Al3As2Sb (space group #156), ε_biax = +1.5% in the (10-10) plane
functional: PBEsol+D3(BJ)
directionally averaged hole effective mass (harmonic mean): 0.206 m_e

SrBiCuS3 (space group Cmcm)
functional: BLYP
E_form: -0.96 eV/atom

MnCoIn (space group #216)
functional: MACE-MPA-0 (machine-learned potential)
E_form: 0.67 eV/atom

ScPb2NbO6 (space group #38), ε_biax = -0.5% in the (001) plane
functional: DFT (PBEsol)
V/N: 13.6 A^3/atom